First-principles data

HSEsol run on W5Mo4 in I4/mmm, No. 139, (100) face, 14.1 Å film finished: calculated band gap = 0.00 eV
DFT-LDA run on SnHgS2 in P-1 finished: calculated band gap = 0.00 eV
HSE06 hybrid DFT run on ZnAl in P4/nmm, No. 129 finished: calculated band gap = 0.00 eV
HSE12s run on HfAs in Cmcm, No. 63, (110) face, 10.0 Å film finished: calculated band gap = 0.00 eV
r2SCAN meta-GGA run on BaAu2AlSn in P4/nmm finished: calculated band gap = 0.00 eV
HISS run on CaNi2P4 in Fddd, No. 70, (100) face, 5.1 Å film finished: calculated band gap = 0.00 eV
r2SCAN meta-GGA run on RuGa2 in Fddd, (001) surface, 10.8 Å film finished: calculated band gap = 0.00 eV; vs measured: bulk RuGa2 (Fddd): band gap 0.42 eV (thermal gap)
DFT (PBEsol) run on PdNiF6 in R-3, (11-20) surface, 12.3 Å film (remark: doubtful: the gap is so narrow that the bands may be crossed or inverted) finished: calculated band gap = 0.14 eV
HSE03 run on AgCu3 in P4/mmm, No. 123 finished: calculated band gap = 0.00 eV
optB88-vdW run on Cu2CrS4 in I-42m, No. 121, freestanding sheet, 2 layers finished: calculated band gap = 0.31 eV
HSE06 hybrid DFT run on rock-salt ScSe in Fm-3m finished: calculated band gap = 0.00 eV
DFT-LDA run on VWPd4 in P4/mmm finished: calculated band gap = 0.00 eV
DFT (PBEsol) run on SrCa4Mg, (110)-cut slab, about 8 Å thick (on the ordered crystal's own axes), with Cd for the outermost Ca finished: calculated band gap = 0.00 eV
HSE06 hybrid DFT run on PtSTe in P21/m, (001) surface, 13.4 Å film finished: calculated band gap = 0.00 eV
HSEsol run on Ti5Au2Al in I4/mmm, No. 139, (100) face, 6.0 Å film finished: calculated band gap = 0.00 eV
HSE06 hybrid DFT run on ZrGa2Al3, (001)-cut slab, about 12 Å thick (on the ordered crystal's own axes), with Ge for the outermost Al finished: calculated band gap = 0.00 eV
DSH run on CoRhAs2S2 in P21, No. 4 finished: calculated band gap = 1.80 eV
HSE06 hybrid DFT run on Zr4C2SbS in P-6m2, No. 187, (11-20) face, 5.1 Å film finished: calculated band gap = 0.00 eV
r2SCAN meta-GGA run on Cs3GaF6 in R-3, No. 148, (11-20) face, 13.4 Å film finished: calculated band gap = 6.12 eV
mBEEF run on Sc2Te3 in Fddd, (100) surface, 4.1 Å film finished: calculated band gap = 1.13 eV
mBEEF run on Sc2Rh3Sn2 in Cm finished: calculated band gap = 0.00 eV
DFT-LDA run on TeAsCl in P63mc, No. 186 finished: calculated band gap = 0.95 eV
HSE06 hybrid DFT run on Sr2Sn2Bi in Cmmm, (110) surface, 8.7 Å film finished: calculated band gap = 0.00 eV
HSE03 run on La4In2O in I4/mmm, No. 139, (100) face, 9.8 Å film finished: calculated band gap = 0.00 eV